## B in place of one N atom 4.3 Å below the TiN(100) surface
rev-vdW-DF2 results
remark: this method missed its lab check on pure metals
substitution energy (B taken from gaseous BH3 minus 3/2 H2, N returned to gaseous NH3 minus 3/2 H2): 0.78 eV